We ran r2SCAN+rVV10 on rhombohedral CsLiTl2Br8 (space group R32) and found that its Li NQCC (absolute value) is 0.046 MHz, its highest Li NQR frequency is 0.023 MHz, its Tl-site V_zz is 0.80 ×10²¹ V/m² and its Tl-site field-gradient asymmetry parameter is 0.00.